Simulation summary

Calculations on MoCl5 adsorbed on a full inhibitor layer of ethanol (bound by EtOH + OH* → C2H5O* + H2O; 3.4 per nm²) on amorphous SiO2 with 4.1 OH per nm² (1.45 nm² cell) with rev-vdW-DF2//r2SCAN+rVV10 (remark: not checked against measurements; one patch of a glass that a learned potential made; the slab has a lower form) yield a molecular adsorption energy (negative if bound) of -0.55 eV. Calculations on MoCl5 adsorbed on a full inhibitor layer of 1,2-ethanedithiol (bound by ethanedithiol + NH2* → C2H5S2* + NH3; 3.4 per nm²), less one molecule per cell, on amorphous Si3N4 surface with 4.3 NH2 nm⁻² and 4.3 NH nm⁻² (supercell area of 1.16 nm²) with optB88-vdW//r2SCAN+rVV10 (remark: not checked against measurements; one patch of a glass that a learned potential made; the reference layer relaxed to a lower form; the slab has a lower form) yield a molecular adsorption energy (negative if bound) of -1.42 eV. Calculations on tetrakis(dimethylamido)hafnium adsorbed on a full inhibitor layer of (dimethylamino)trimethylsilane (bound by SiMe3(NMe2) → SiC5H14N* + ½ H2; 1.9 per nm²), less one molecule per cell, on clean (0001) facet of Ru (supercell area of 1.57 nm²) with rev-vdW-DF2//r2SCAN+rVV10 (remark: not checked against measurements) yield a molecular adsorption energy (negative if bound) of -1.58 eV. Calculations on WCl5 adsorbed on a full inhibitor layer of acetylacetone (enol) (bound by Hacac → C5H7O2* + ½ H2; 2.7 per nm²), less one molecule per cell, on clean (110) facet of W (supercell area of 1.48 nm²) with optB88-vdW//r2SCAN+rVV10 (remark: not checked against measurements) yield a molecular adsorption energy (negative if bound) of -5.55 eV. With rev-vdW-DF2//r2SCAN+rVV10, we obtain for HfCl4 adsorbed on a full inhibitor layer of CF3COOH (bound by CF3COOH + OH* → C2O2F3* + H2O; 4.2 per nm²), less one molecule per cell, on a-HfO2 (6.7 OH/nm²) (supercell area of 1.19 nm²) (remark: not checked against measurements; one patch of a glass that a learned potential made) a molecular adsorption energy (negative if bound) of -0.53 eV.